First-principles data

According to rMS-RPBEl, tetragonal Zn4Cu4Ca in I4/m, tetragonal has a density of states within about 0.2 eV of the Fermi level of 0.356 states/eV per atom. At the DFT (r2SCAN) level, cubic In2Zr6N in Fm-3m, cubic shows a density of states within about 0.2 eV of the Fermi level of 1.169 states/eV per atom. At the hybrid DFT (HSE06) level, the (110) surface of ZrCoNiSn in F-43m (6.6 Å film) shows a density of states within about 0.2 eV of the Fermi level of 0.559 states/eV per atom. At the SOGGA level, hexagonal AuTi6As2 in P-62m, hexagonal shows a density of states within about 0.2 eV of the Fermi level of 0.726 states/eV per atom. At the DFT (r2SCAN) level, the hexagonal AuLaAs(11-20) surface in P63/mmc, hexagonal (6.6 Å film) shows a density of states within about 0.2 eV of the Fermi level of 0.542 states/eV per atom. According to DFT (LDA), a (010) film of Ca2PdAu (about 9 Å thick (on the ordered crystal's own axes), with Zn for the outermost Au) has a density of states within about 0.2 eV of the Fermi level of 0.518 states/eV per atom. At the DFT (r2SCAN) level, monoclinic AgBaF6 in C2/m, monoclinic shows a density of states within about 0.2 eV of the Fermi level of 0.386 states/eV per atom. According to DFT (r2SCAN), rhombohedral AgAuPdLa in R3m, rhombohedral has a density of states within about 0.2 eV of the Fermi level of 0.369 states/eV per atom and a mean Fermi velocity of 5.813 10⁵ m/s. At the DFT (r2SCAN) level, the (111) surface of Ag3ZnIn8 in Pm-3m (7.5 Å film) (remark: doubtful) shows a density of states within about 0.2 eV of the Fermi level of 0.363 states/eV per atom. At the DFT (r2SCAN) level, the monoclinic In2Mg(010) surface in Cm, monoclinic (10.0 Å film) (remark: doubtful) shows a density of states within about 0.2 eV of the Fermi level of 0.386 states/eV per atom. At the DFT (r2SCAN) level, the tetragonal AlRh2Ta(110) surface in P4/mmm, tetragonal (10.2 Å film) shows a density of states within about 0.2 eV of the Fermi level of 0.642 states/eV per atom. At the DFT-PBEsol level, Ca3ZnAl3Sn2 in P-62m shows a density of states within about 0.2 eV of the Fermi level of 0.387 states/eV per atom, a shear modulus (Hill average) of 36.88 GPa, a Young's modulus (Hill average) of 90.29 GPa, an elastic constant C11 of 98.86 GPa, an elastic constant C12 of 35.65 GPa and an elastic constant C13 of 32.72 GPa.